DFT results

[rev-vdW-DF2] HCHO on the methylcyclopentadienyl-modified Rh(111) slab (initial MeCp surface density 1.9 per nm²), surface cell area 1.57 nm² (remark: this method missed its lab check on clean surfaces): chemisorption or physisorption energy (negative if bound) = -1.09 eV
[optB88-vdW//rev-vdW-DF2] AlI(ads) on NiAl(100) with Al termination (remark: the same calculation in rev-vdW-DF2 missed its lab check): chemisorption or physisorption energy (negative if bound) = -2.75 eV, energy of formation from Al(s), HI(g) and H2(g) = -2.43 eV
[r2SCAN+rVV10] ZnEt2 adsorbed on fluorinated bixbyite Y2O3(111), with 9.3 F per nm², not dissociated, surface concentration 0.52E14 cm-2 (remark: not checked against measurements; one of several forms of this termination): E_slab+ads − E_slab − E_ads,free = -1.02 eV
[optB88-vdW//rev-vdW-DF2] Si2Cl6 adsorbate on Ni/Si-terminated NiSi(111) with a preadsorbed dmap density of 1.9 nm⁻², 1.54 nm² cell, dmap: 1-dimethylamino-2-propoxide (remark: the same calculation in rev-vdW-DF2 missed its lab check on clean surfaces; the layer has a lower arrangement that the search missed): chemisorption or physisorption energy (negative if bound) = -0.80 eV
[HSE06-D3//r2SCAN+rVV10] EtSH adsorbed on bare α-Al2O3(1-102), coverage 0.82 per nm², intact (remark: not checked against measurements; at best metastable, as a reacted form is lower in r2SCAN+rVV10): E_slab+ads − E_slab − E_ads,free = -1.41 eV
[vdW-DF2] O2 adsorbed on a bare IrO2(110) slab, not dissociated, surface concentration 0.83E14 cm-2 (remark: the same calculation in r2SCAN+rVV10 missed its lab check; the thin slab distorts): E_slab+ads − E_slab − E_ads,free = -1.58 eV
[HSE06-D3//r2SCAN+rVV10] EtOH adsorbed on α-quartz SiO2(10-10) with 7.6 vicinal silanols per nm², coverage 0.76 per nm², intact (remark: the same calculation in r2SCAN+rVV10 missed its lab check): E_slab+ads − E_slab − E_ads,free = -0.80 eV
[rev-vdW-DF2//r2SCAN+rVV10] adsorbed CH3 on Si(111):H with every surface Si site bearing one H, not dissociated, surface concentration 0.87E14 cm-2 (remark: not checked against measurements; at best metastable, as a reacted form is lower in r2SCAN+rVV10; a bond of the surface opens): E_slab+ads − E_slab − E_ads,free = -0.63 eV